{"formula": "Fe3MoB4", "sg": "Cm", "xc": "MACE-MPA-0 (machine-learned potential)", "formation energy [eV/atom]": -0.33}
{"formula": "Zr3Br2Cl4", "sg": "P3m1", "xc": "SevenNet-0+D3(BJ) (machine-learned potential)", "formation energy [eV/atom]": -1.72}
{"formula": "Hg3STe2", "sg": "Imm2", "xc": "DFT (LDA)", "remark": "doubtful: it includes the strain energy of another functional's geometry", "formation energy [eV/atom]": -0.12}
{"formula": "Re3Ir", "sg": "Pm-3m", "xc": "SOGGA", "formation energy [eV/atom]": -0.11}
{"formula": "ordered InP0.2Sb0.8", "sg": "R3m", "xc": "revTPSS", "formation energy [eV/atom]": -0.03}
{"formula": "KCs2HS2O8", "sg": "C2/m", "xc": "MACE-MPA-0 (machine-learned potential)", "formation energy [eV/atom]": -1.88}
{"formula": "ordered LaP0.5As0.5", "sg": "Fd-3m", "xc": "DFT (PBEsol)", "formation energy [eV/atom]": -1.55}
{"formula": "Ru2V3", "sg": "C2/m", "xc": "MACE-MPA-0 (machine-learned potential)", "formation energy [eV/atom]": -0.26}
{"formula": "Sr3SiN3", "sg": "R-3", "xc": "SCAN", "remark": "doubtful: it includes the strain energy of another functional's geometry", "formation energy [eV/atom]": -1.09}
{"formula": "BiLuO4", "sg": "I41/a", "xc": "MACE-MPA-0 (machine-learned potential)", "formation energy [eV/atom]": -2.20}
{"formula": "PtCo4W", "sg": "F-43m", "xc": "DFT (LDA)", "remark": "doubtful: it includes the strain energy of another functional's geometry", "formation energy [eV/atom]": -0.09}
{"formula": "Rh3Ni3Ru2Al8", "sg": "P4/mmm", "xc": "PET-OMat-S (machine-learned potential)", "formation energy [eV/atom]": -0.83}
{"formula": "Ir6TiNb", "sg": "P-6m2", "xc": "PET-OMAD-S (machine-learned potential)", "formation energy [eV/atom]": -0.66}
{"formula": "Ga2Li2SiS6", "sg": "Cc", "xc": "DFT (r2SCAN)", "formation energy [eV/atom]": -1.08}
{"formula": "SnCuInS3", "sg": "Ama2", "xc": "DFT (r2SCAN)", "formation energy [eV/atom]": -0.47}
{"formula": "Y4Sr4Ba", "sg": "I4/mmm", "xc": "vdW-DF3-opt2", "formation energy [eV/atom]": 0.23}